Simulation summary

HSE06 ΔSCF on r2SCAN geometries gives an O atom (neighbours Zn at 1.94 Å (which has 4 O), Zn at 1.96 Å (4 O), In at 2.00 Å (4 O); 3.72 Å from the defect) at an O vacancy (charge 0; the missing O was bonded to 1 In, 1 Ga and 1 Zn; nearest metals Zn at 1.7 Å, In at 1.7 Å, Ga at 2.8 Å, In at 3.1 Å and Ga at 3.3 Å) in InGaZnO4 (amorphous, low density, 5.24 g/cm³) (remark: not checked against measurements; a learned potential made the glass) an oxygen 1s core-level binding energy minus its mean value in the film without defects of -0.74 eV.